{"compound": "low-density amorphous InGaZnO₄ (5.53 g/cm³)", "system": "O atom (bonded to 2 In and 1 Ga; 2.93 Å from the defect) at an O vacancy holding one H (charge -1; as H on metal; the missing O was bonded to 2 In and 1 Zn; nearest metals Zn at 1.7 Å, In at 1.7 Å, In at 2.3 Å, Zn at 3.2 Å and In at 3.3 Å)", "method": "r²SCAN", "remark": "such values missed their lab check; a learned potential made the glass; metals trap two of the electrons, and in HSE06 such forms are almost never as stable as charge +1", "¹⁷O NMR quadrupolar coupling parameter C_Q [MHz]": 4.19, "EFG asymmetry parameter η": 0.23}